First-principles data

Cs4HFBr2 (Cmmm)
functional: PBE0@PBE
computed smallest direct gap: 5.123 eV

MgO4Sn3 (P4mm, #99)
functional: DFT (LDA)
computed smallest direct gap: 1.769 eV